Simulation summary

Nb6Mn4AgPd in I4/mmm; MS0; formation energy: -0.11 eV/atom
SnSTe in P21/c, No. 14; rVV10; volume: 32.9 Å³/atom